Calculated properties

## bare (111) facet of bixbyite-structured Y₂O₃, reaction Y(acac)2* + Hacac(g) → Y(acac)3* + H* (on O) at a top Y atom (originally bonded to 5 O), 1.94 nm² cell
RPBE//r2SCAN+rVV10 results
remark: not checked against measurements; a state may be metastable
energy of reaction for ligand uptake: -0.06 eV

## reaction Hf(N(CH3)2)2(NH)* → Hf(N(CH3)2)2N* + H* on Hf/N-terminated HfN(100)
RPBE//rev-vdW-DF2 results
remark: this method puts whole depositions too far uphill; the program warned about an electronic state
ΔE of reaction with adsorbates at infinite separation: -0.17 eV

## Al₂O₃ in the amorphous state, one He atom
PBE0-D3(BJ) on r2SCAN+rVV10 geometries results
remark: not checked against measurements; a learned potential made the glass
median of ETS − E_gas for permeation over 5 cells (TS: highest point of the easiest path through the glass, gas: free-gas reference state): 1.51 eV
median migration energy Em of 5 model cells (deepest site to the peak of the lowest-barrier path across the glass): 1.35 eV

## amorphous InGaZnO4 (cooled at 270 K/ps), O atom (neighbours Ga at 1.86 Å (which has 4 O), Zn at 1.96 Å (5 O), In at 2.22 Å (6 O), In at 2.30 Å (5 O); 1.55 Å from the defect) at an O vacancy (charge +2; the missing O was bonded to 3 In and 1 Zn; nearest metals In at 1.8 Å, Zn at 2.2 Å, In at 2.4 Å, In at 2.6 Å and Zn at 3.3 Å)
HSE06 on r2SCAN geometries results
remark: such values missed their lab check; a learned potential made the glass; includes a lasting rearrangement of the glass; the sign means little, as η is near 1
C_Q(¹⁷O): -2.05 MHz
EFG asymmetry parameter η: 0.90

## amorphous oxide with a metal composition of In:Ga:Zn = 3:1:2, In atom (bonded to 5 O; to 6 O without the defect; 3.90 Å from the defect) at an O vacancy holding one H (charge +1; as H on metal; the missing O was bonded to 1 In, 1 Ga and 2 Zn; nearest metals Ga at 1.7 Å, In at 2.2 Å, Zn at 2.9 Å, Zn at 3.0 Å and Zn at 3.0 Å)
LAK on r2SCAN geometries results
remark: such values missed their lab check, which had only other elements; a learned potential made the glass; includes a lasting rearrangement of the glass
C_Q(¹¹⁵In): -399 MHz

## polar orthorhombic HfO₂ (Pca2₁), Hf-site Si (Si_Hf), charge +1, spin 1/2, about C1 symmetry, nucleus: Hf with 7 O at 2.10 to 2.24 Å, 3.62 Å from the atom with the most spin
HSE06 results
remark: the electron may be partly the host's own; the isotropic part lacks core polarization
¹⁷⁷Hf HFC principal value Aii (lowest in magnitude): -7.21 MHz
intermediate-magnitude principal value of the ¹⁷⁷Hf hyperfine tensor: -7.72 MHz
¹⁷⁷Hf A-tensor eigenvalue of largest magnitude: -8.08 MHz

## SiH₂I₂ + Zn(C₂H₅)₂ → SiHI₂CH₂CH₃ + ZnH(C₂H₅) (gas-phase ligand exchange)
ωB97M-V//ωB97X-D3(BJ) results
Eckart tunneling correction factor for the highest transition state at 100 °C: 1
Eckart tunneling correction factor for the highest transition state at 200 °C: 1
Eckart tunneling correction factor for the highest transition state at 300 °C: 1
Eckart tunneling correction factor for the highest transition state at 400 °C: 1

## gas-phase reaction e + BCl(AsH₃) → B(AsH₃) + Cl⁺ + 2e
CCSD(T)//ωB97X-D3(BJ) results
remark: not checked against measurements; the neutral has a lower form
thermodynamic energy threshold E_thr at 0 K: 17.93 eV

## gaseous Zn(OH)(hfac)⁻, doublet, anion of: (hexafluoroacetylacetonato)(hydroxo)zinc
ωB97X-D3(BJ) results
zero-point vibrational energy: 2.116 eV

## an isolated pair of neutral Kr and Pd atoms, lowest electronic state found, head-on collision, by centre-of-mass energy
scalar-relativistic ωB97M-V results
remark: not checked against measurements
minimum approach distance at an energy of 1000 eV: 0.658 Å
minimum approach distance at an energy of 3000 eV: 0.4683 Å

## reaction of RhH(CO)₄ with SiH₄ to form Rh(SiH₃)(CO)₄ and H₂ in the gas phase
transition-state theory with Eckart tunneling on PBE0-D3(BJ)//ωB97X-D3(BJ) results
remark: not checked against measurements
common logarithm of the high-pressure limiting rate coefficient in cm³ molecule⁻¹ s⁻¹ at 100 °C: -40.7
common logarithm of the high-pressure limiting rate coefficient in cm³ molecule⁻¹ s⁻¹ at 200 °C: -34.9
common logarithm of the high-pressure limiting rate coefficient in cm³ molecule⁻¹ s⁻¹ at 300 °C: -31.1
common logarithm of the high-pressure limiting rate coefficient in cm³ molecule⁻¹ s⁻¹ at 400 °C: -28.4

## aqueous equilibrium [NbO(OH)4(H2O)]⁻ ⇌ [NbO2(OH)3]²⁻ + H2O + H⁺
PBE0-D3(BJ)/SMD//B3LYP-D4 with no outer waters and a literature proton hydration energy results
remark: the same calculation in ωB97M-V/SMD missed its lab check; the method's mean absolute error on like measurements is 4.1 log units
−log₁₀ Ka (T = 25 °C): 16.2